crystal & system & method & computed band gap [eV] & experiment \\
\hline
3C-gallium phosphide & at a pressure of 0.5 GPa & HSE06@PBE & 2.2 & GaP (sphalerite, F-43m) at ambient pressure: band gap = 2.24 eV (298 K) \\